At the r2SCAN+rVV10 level, the band of the Si-N stretch of N bonded to two C and Si (mixed with the symmetric N-C stretch of CH3 bonded to N; motion of the slab's own bonds; one mode per cell) at the reacting site after the step SiMe3(NMe2) → SiMe3* + NMe2* on bare α-quartz SiO2(0001), closed by siloxane bridges (1.4 nm² cell) (remark: such values missed their lab check in r2SCAN+rVV10; the product may have lower forms; less sure, as it couples to atoms that were held) shows a harmonic wavenumber of 701 cm-1 and a harmonic wavenumber with D in place of H of 663 cm-1.

At the HSE06 at r2SCAN's lattice level, Be on Si's site in 4H-SiC (space group P63mc) (4H polytype, charge -2, C3v symmetry, local vibrational mode: the 3rd highest of 3, mostly of atoms other than the defect's Be, 2-fold degenerate, in a phonon gap) (remark: its lab check passed, but had no case like this) shows a harmonic wavenumber of 664 cm-1.

According to rev-vdW-DF2, the band of the rock of CH3 bonded to Ga (mixed with the rock of CH3 bonded to Al; 2 modes per cell) at the reacting site before the step AlMe2* → AlMe* + Me* (earlier: AlMe3 monomer dissociates at its bond to Me) on clean a-InGaZnO4 (slab model with a cell area of 1.2 nm²) (remark: such values missed their lab check in r2SCAN+rVV10; one small patch, and a learned potential made the glass) has a harmonic wavenumber (intensity-weighted mean) of 736 cm-1.

At the rev-vdW-DF2 level, the band of the antisymmetric Si-N stretch of N bonded to Hf and three Si (mixed with the Si-N stretch of NH bonded to Hf and Si; the lower in wavenumber of 2 such; one mode per cell) at the reacting site after the step N-Hf(NH2)(NMe2)2* + NH3 → N-Hf(NH2)2(NMe2)* + HNMe2 (earlier: Hf(NMe2)4 binds at N-H and loses NMe2 as HNMe2, then NH3 replaces the grafted group's NMe2 with NH2, releasing HNMe2) on β-Si3N4(0001) surface terminated with 6.0 NH2 and 6.0 NH per nm² (slab model with a cell area of 1.5 nm²) (remark: such values missed their lab check in r2SCAN+rVV10; the product may have lower forms) shows a harmonic wavenumber of 862 cm-1.

At the PBEsol at r2SCAN's lattice level, the N_O–Ga_In center in c-indium oxide (charge +2, C1 symmetry, local vibrational mode: the 2nd highest of 2, mainly a stretch of Ga-N) (remark: its lab check passed, but had no case like this; may lie within the host's longitudinal optical band) shows a harmonic wavenumber of 613 cm-1.

At the RPBE level, the Re_W–P_Se center in 2H-tungsten diselenide (2H polytype, at the measured lattice, charge 0, Cs symmetry, local vibrational mode: the 2nd highest of 3) shows a harmonic wavenumber of 330 cm-1.

According to rev-vdW-DF2, the band of the Mo-Cl stretch of Cl bonded to Mo (one mode per cell) at the reacting site before the step MoO2Cl* → MoO2* + Cl* (earlier: MoO2Cl2 dissociates at its bond to Cl) on bare Ir(111) (1.0 nm² cell) (remark: such values missed their lab check in r2SCAN+rVV10) has a harmonic wavenumber of 411 cm-1.

At the HSE06 at r2SCAN's lattice level, C on O's site next to N on O's site in HfZrO4 (space group Pc) (polar orthorhombic phase, Hf and Zr in alternate (001) planes, charge -1, at a 4-fold site of O and a 3-fold site of O, C1 symmetry, local vibrational mode: the only one, mainly a stretch of N-C) (remark: its lab check passed, but had no case like this) shows a harmonic wavenumber of 874 cm-1.